DFT results

Crystal & System & Functional & Remark & log10 of the reverse reaction rate per site in s⁻¹ at unit coverages and 300 °C \\
\hline
the reaction CNH* → NH* + C* on Rh(111) precovered with 4.0 C per nm² & 1.01 nm² cell & harmonic transition-state theory on r2SCAN+rVV10//rev-vdW-DF2 & the same calculation in rev-vdW-DF2 missed its lab check on clean surfaces' barriers; the layer rearranges into a higher form than its reference, and a lower one may exist; the barrier may be too high, as the path starts above the reactants' lowest state; the slab's lower magnetic state isn't used & -1.2 \\